At the DFT (r2SCAN) level, a Ga atom (bonded to 4 O at 1.78 to 1.87 Å) in non-crystalline In–Ga–Zn oxide with [In]:[Ga]:[Zn] = 3:2:1 (quenched sample no. 8, free of defects) (remark: such values missed their lab check; a learned potential made the glass) shows a C_Q (e²qQ/h) of ⁷¹Ga of -15.2 MHz and a η (EFG) of 0.56.

At the DFT (r2SCAN) level, the recoil ejection of F from the surface of fluorinated bixbyite In₂O₃(111) with 3.4 bridging F per nm² (outermost surface F, 2-fold coordinated to In, kicked straight out along the normal, lateral cell area 1.78 nm², 0 K) shows a mean F-In bond length between it and the substrate before the kick of 2.25 Å, an atoms-in-molecules (AIM) charge on the kicked F before the impulse of -0.78 e and a mean Bader charge on the bonded In neighbors before the kick of 1.98 e.

According to HSE06 on r²SCAN geometries, an O atom (bonded to 2 In and 2 Zn; 3.91 Å from the defect) at interstitial H (charge -1; as H on metal; nearest metals Zn at 1.6 Å, Zn at 1.7 Å, Zn at 3.2 Å, Zn at 3.2 Å and Zn at 3.2 Å) in amorphous In-Zn oxide (In:Zn = 1:2) (remark: such values missed their lab check; a learned potential made the glass; usually not the lowest form at this charge) has a ¹⁷O QCC (C_Q) of 1.83 MHz.

According to r²SCAN+rVV10, an unsupported (100) nanosheet comprising 6 cationic layers of antipolar Pbca-Hf₀.₅Zr₀.₅O₂ (indexed using lattice parameters 10.0, 5.2 and 5.1 Å, Hf planes alternating with Zr planes, 1 additional peroxidic O per 27 Å² on each of the two surfaces) (remark: not checked against measurements; the k-mesh can miss a band edge) has a VBM depth below the mean vacuum level of the two faces of 7.20 eV, an E_vac − E_CBM averaged over both faces of 3.15 eV and a calculated bandgap energy (counting any surface states) of 4.05 eV.

At the RPBE on r²SCAN geometries level, substitutional titanium on an tungsten site in a-W₃₉Si₂₃N₃₈ (mean across local environments, one per site) (remark: not checked against measurements; a learned potential made the glass; sites were chosen for an easy hop of the host's atom) shows a dopant–vacancy pair binding energy, adjacent W vacancy, positive if attractive of -0.21 eV, a vacancy-mediated migration barrier into an adjacent W vacancy of 0.77 eV and a vacancy-mechanism activation energy referenced to W self-diffusion, ΔE_m − E_b with E_b positive for attraction of -0.30 eV.

According to r²SCAN+rVV10, a single Sn adatom on Si(100)-(2×1), with one Cl on each dimer atom (remark: the adatom is metastable, as it's lower once it enters or rearranges the surface) has a shortest distance to an Cl atom at the most stable adsorption site of 2.89 Å, a z_ad − z_top(clean) at the lowest-energy site of 0.51 Å, a Bader charge in the most favourable adsorption site of 0.66 e and an unsigned Hirshfeld spin moment of the adatom in its ground-state adsorption site of 0.00 μB.

According to DFT-PBEsol, a-Ru₇₂Al₁₈N₁₀ (liquid-quenched) (remark: a learned potential made the glass) has a typical N–N NN distance of 2.83 Å, a representative nearest-Al distance for N atoms of 2.03 Å, a representative nearest-Ru distance for N atoms of 1.96 Å, a typical Al–Al NN distance of 2.84 Å, a representative nearest-Ru distance for Al atoms of 2.49 Å and a typical Ru–Ru NN distance of 2.53 Å.

At the r²SCAN molecular dynamics level, the recoil ejection of SO3 from the surface of MoS₂ monolayer with 5.7 added O atoms/nm² (kick along the outward normal to the group SO3 as a whole with ligands that it shared with its neighbours, which has 1 S-Mo, 1 S-O and 1 O-Mo bonds to the surface and whose S lies 1.18 Å below the highest atom, 1.40 nm² cell at 0 K) (remark: not checked against measurements; may be off, as the trajectory didn't conserve energy well; the threshold for a recoil of one of its atoms alone could be quite different) shows an energy threshold for recoil-induced ejection (E_thr) of 3.70 eV and a recoil-threshold to frozen-atom-removal energy ratio of 0.66.

At the r²SCAN+rVV10//rev-vdW-DF2 level, Mo((CH₃)₃CN)2* → Mo((CH₃)₃CN)* + (CH₃)₃CN* on Si-terminated Mo₅Si₃(110) (remark: the same calculation in rev-vdW-DF2 missed its lab check; no saddle, as the path falls straight to the products; the top lies below the separated reactants or products) shows an energy barrier of the proposed pathway from the adsorbed reactant of -0.04 eV.

According to rev-vdW-DF2, solid Fe2(hmds)2(NHtBu)2 (molecular solid with P21/c symmetry, 2-formula-unit primitive cell, idealized ordered version of a disordered crystal) (remark: the crystal's bond lengths may be wrong, to judge by measurements) has an average Fe–N bond length of 1.943 Å, an average distance between bridged Fe atoms of 2.448 Å, a smallest intermolecular C–H separation of 2.73 Å, a closest approach of hydrogen atoms in different molecules of 2.39 Å and a closest approach of carbon atoms in different molecules of 3.62 Å.

According to hybrid DFT (HSE06), a C atom (bonded to 4 Si at 1.85 to 2.14 Å; 3.0 Å from the defect's centre; 3.8 Å into the 4H-SiC from the interface) at a C vacancy (charge -2; 5.6 Å into the 4H-SiC from the interface) in a stack of SiO2 on 4H-SiC(1-100) (remark: one small model of the interface) has a ground-state IAO charge of C of -1.07 e.

According to r²SCAN+rVV10, the reaction O-SiHMe(OEt)* + H2O → O-SiHMe(OH)* + EtOH (co-reactant's ligand exchange; following O-H* + SiHMe(OEt)2 → O-SiHMe(OEt)* + EtOH; the grafted Si is bonded to one O of the surface) on α-cristobalite SiO₂(101) slab with 4.9 single Si–OH groups per square nanometer of surface (cell area 1.63 nm²) has a lower bound on the imaginary barrier frequency ω‡ of 379 cm-1.

At the G0W0@ωB97X-D3(BJ)//ωB97X-D3(BJ) level, gaseous ZrCl3(NC4H8) (name: trichloro(pyrrolidino)zirconium) (remark: not checked against measurements) shows an E_B of occupied level 7 (numbered from the HOMO, degenerate levels grouped) of 12.3 eV, an E_B of occupied level 8 (numbered from the HOMO, degenerate levels grouped) of 12.4 eV, an E_B of occupied level 9 (numbered from the HOMO, degenerate levels grouped) of 12.7 eV, an E_B of occupied level 10 (numbered from the HOMO, degenerate levels grouped) of 12.9 eV, an E_B of occupied level 11 (numbered from the HOMO, degenerate levels grouped) of 13.2 eV and an E_B of occupied level 12 (numbered from the HOMO, degenerate levels grouped) of 14.0 eV.

According to rev-vdW-DF2//r²SCAN+rVV10, the reaction CoCp(CO)2 → Co(C5H5)(CO)* + CO* (dissociative adsorption) on adsorbate-free Cu(110) (1.08 nm² supercell) (remark: not checked against measurements) has a reaction energy relative to the separated reactants of -1.57 eV and a reaction energy relative to the separated reactants, product at the best site found of -1.69 eV.

At the PBEsol ΔSCF on r²SCAN geometries level, the Na_{Zn}–Na_{Zn} pair in sphalerite (SZn) (charge 0, atom: Na with 6 S at 2.59 to 3.24 Å and 3 Zn at 2.90 to 3.00 Å, part of the defect) (remark: such values missed their lab check, which had only other elements) shows a Na 1s binding energy minus that of sodium substituting for zinc in charge state -1 of 1.40 eV.

According to DFT (r2SCAN), lead solute at the Σ3[11̄0](112) symmetrical tilt grain boundary in body-centered cubic molybdenum (1 solute atom per 0.73 nm²) (remark: this method missed its lab check) has a ΔE_seg for the most stable segregation site, bulk Mo substitutional reference (negative = attractive) of -0.41 eV.

According to hybrid DFT (HSE06), S on C's site next to S on C's site in C (space group Fd-3m) (in its lowest form at each charge) has a ΔE^f (q = 0, hydrostatic, ΔV/V_0 = -1.5%) of 682 meV, a ΔE^f (q = 0, hydrostatic, ΔV/V_0 = +1.5%) of -667 meV, an E_f(ε) − E_f(0) for charge state q = 0, biaxial strain ε = -2% in the (001) plane, most favorable orientation of 1531 meV, an E_f(ε) − E_f(0) for charge state q = 0, biaxial strain ε = +2% in the (001) plane, most favorable orientation of -1596 meV, a strain-induced shift in formation energy for the lowest-energy defect orientation, uniaxial stress along [110], -1% strain, q = 0 of 240 meV and a strain-induced shift in formation energy for the lowest-energy defect orientation, uniaxial stress along [110], +1% strain, q = 0 of -552 meV.

At the rev-vdW-DF2 level, AlH(CH₃)₂* → AlH(CH₃)* + CH₃* on F-precovered, Al-terminated Al₃Ti(110) (15.0 F/nm²) (supercell area of 1.4 nm²) (remark: this method missed its lab check on clean surfaces' barriers; the surface itself rearranges; the layer rearranges into a lower form than its reference; the layer has a lower arrangement that the search missed; the barrier may be too high, as the path starts above the reactants' lowest state; the saddle has no imaginary mode on a rigid slab; the layer rearranges into a higher form than its reference, and a lower one may exist; may include a further rebuilding of the surface; the saddle is mainly another motion than the bond's breaking) shows a reverse reaction barrier with respect to separately adsorbed products of 2.88 eV.

According to DFT (r2SCAN), an O atom (neighbours Ga at 1.96 Å (which has 4 O), In at 2.09 Å (5 O), In at 2.17 Å (5 O), Zn at 2.25 Å (5 O); 1.8 Å from the defect) at an O vacancy (charge +2; the missing O was bonded to 2 In and 1 Ga; nearest metals In at 2.0 Å, Ga at 2.1 Å, Ga at 2.5 Å, In at 2.7 Å and Ga at 3.3 Å) in amorphous phase of InGaZnO₄ (3 K/ps quench) (remark: such values missed their lab check; a learned potential made the glass) has a ¹⁷O QCC (C_Q) of -2.91 MHz and a η (EFG) of 0.36.

At the rev-vdW-DF2//r²SCAN+rVV10 level, the reaction Y(hfac)3* → Y(hfac)3(g) at the added Y atom (originally bonded to 6 F) on (010) YF₃ with one additional YF₃ unit (1.66 nm² supercell) (remark: not checked against measurements) shows a desorption energy of the etching product of 1.84 eV.

According to PBEsol on r²SCAN+rVV10 geometries, (001)-oriented polar orthorhombic ZrO₂ (space group Pca2_1) between short-circuited titanium-terminated TiN(111) electrodes (8 cation planes thick, rock-salt TiN strained to fit the film, abrupt single-domain model, polarization counted from cubic fluorite, with 1/2 O removed for each outermost cation at its top interface, at the top electrode) (remark: the same calculation in r2SCAN+rVV10 missed its lab check; a band edge is near the Fermi level in r2SCAN+rVV10, so carriers may spill into the film; electrons in the film probably pin an interface's barrier; includes any change in the interface's bonding) has a Φ_n(P away from electrode) − Φ_n(P toward electrode) of 0.45 eV.

According to LAK on r²SCAN geometries, Sn-substituted diamond (Fd-3m, Sn/(Sn+C) = 3.12%, Sn content 5.5×10²¹ cm⁻³) (neutral dopants arranged periodically, fixed undoped r2SCAN cell, without spin-orbit interaction) (remark: not checked against measurements) has a Sn p level centre in the valence band, measured from the valence-band maximum of -1.30 eV, a bottom of the Sn p level in the valence band (above the valence band edge) of -1.71 eV, a top of the Sn p level in the valence band above the valence band edge of -0.79 eV, a filling fraction of the Sn p level lying in the VB of 100 % and a share on Sn of the Sn p level in the valence band of 29 %.

According to r²SCAN on r²SCAN+rVV10 geometries, a Cl atom (bonded to Mo) of intact adsorbed MoO2Cl2 on bare Si0.5Ge0.5(100), with buckled dimers (p(2×2)) (coverage 0.82 per nm²) (remark: one random arrangement of the alloy; at best metastable, as a reacted form is lower; less sure, as electrons probably drifted into a level that the hole pulls down) has a Bader charge on Cl in the core-hole state, including the charge of the hole of 0.09 e and a change in adsorbate Bader electron population from the ground state to the core-hole state (overestimates electron transfer) of 0.55.

According to r²SCAN ΔSCF on r²SCAN+rVV10 geometries, a C atom (in C2H5Zn; bonded to 3 H and C) of reacted ZnEt2 (split into C2H5Zn (on Ta) and C2H5 (on Ta)) on bare Ta(110) (coverage 0.81 per nm²) (remark: not checked against measurements; other products may be lower; a charge-transfer final state, so the main line may lie higher) has a ΔBE (C 1s, adsorbate-free surface WF added) vs. C bonded to 3 H and C in DEZn gas of -1.17 eV and a final-state (screening) part of the C 1s shift (relative to C bonded to 3 H and C in gaseous ZnEt2, after adding the adsorbate-free surface's work function) of -1.72 eV.